Simulation summary

h-BN, B$_{N}$–Be$_{B}$ complex | HSE06 | M$_{tot}$ (q = 0): 1 μB | M$_{tot}$ (q = -1): 0 μB | M$_{tot}$ (q = -2): 1 μB